Calculated properties

According to r2SCAN, HgMg2S4Zn (Cm) (on the lattice of Cd2HgZnS4) has an electron effective mass of 0.18 m_e.

According to r2SCAN, WNb10 (C2/m) has a mean distance from the Nb site to its 8 nearest neighbours of 2.854 Å.